DFT results

When cubic ReO3 (Pm-3m) (3 GPa) is calculated with LDA, the lowest Γ-point phonon frequency excluding acoustic modes (imaginary reported as negative) is 366.2 cm⁻¹.
When trigonal GePb2Te3 (P-3m1) (6 GPa) is calculated with GGA-PBEsol, the lowest Γ-point phonon frequency excluding acoustic modes (imaginary reported as negative) is 61.66 cm⁻¹.
When rhombohedral In6GaP7 (R3m) is calculated with GGA-PBEsol, the lowest Γ-point phonon frequency excluding acoustic modes (imaginary reported as negative) is 31.04 cm⁻¹, the average κL at 300 K is 33.87 W/m·K, the lattice thermal conductivity perpendicular to the c axis at 300 K is 35.39 W/m·K, the lattice thermal conductivity κL along c at 300 K is 30.82 W/m·K and the average κL at 300 K (isotopically pure) is 34.17 W/m·K.
We ran LDA on rhombohedral GeSbTe3 (R-3) and found that its lowest Γ-point phonon frequency excluding acoustic modes (imaginary reported as negative) is 38.80 cm⁻¹.